DFT results

- Cu (Fm-3m), cleavage through a sheet of Mo on Cu sites in the (111) plane, 4.52 Mo per nm² or 1 per 4 primitive cells of the plane, neutral cell, cut between atomic planes 2.06 Å apart: r2SCAN meta-GGA (remark: this method missed its lab check) change in relaxed work of separation per Mo atom (bulk-to-surface segregation energy, negative if embrittling) 0.01 eV, relative change in relaxed work of separation with respect to the pure crystal 0.1 %
- hexagonal cobalt metal (Co) (P6_3/mmc, no. 194), brittle cleavage along a (0001) sheet of Mo solutes occupying Co lattice sites, 4.78 Mo per nm² or 1 per 4 primitive cells of the plane, neutral cell, cut between atomic planes 1.98 Å apart: r2SCAN+rVV10 on rescaled PBEsol geometries (remark: the same calculation in PBEsol missed its lab check) change in relaxed work of separation per Mo atom (bulk-to-surface segregation energy, negative if embrittling) 0.06 eV, relative change in relaxed work of separation with respect to the pure crystal 0.9 %